DFT results

Crystal, Space group, Functional, Theoretical density [g/cc], Mean nearest-neighbor separation [Å], Unit cell dimension a [Å], c lattice constant [Å], avg. NN distance at the Te site (6 neighbors) [Å]
Ta4SnC2Te, #187, r²SCAN, 12.82, 2.395, 3.386, 12.97, 2.921